Within r²SCAN+rVV10, Mo3 cluster adsorbed on the clean (001) surface of monoclinic WO3 (most stable horizontal arrangement) (remark: may include a change of the surface itself; an atom lies within the surface) is found to have a shortest Mo-Mo distance in the cluster of 2.42 Å, a min. distance to a surface oxygen atom of 1.95 Å, a cluster net charge from Bader analysis of 3.94 e, a cluster net spin magnetic moment from Hirshfeld analysis of 0.9 Bohr magnetons and an adhesion energy of the cluster to the support, without cluster relaxation energy (positive = attractive) of 9.31 eV.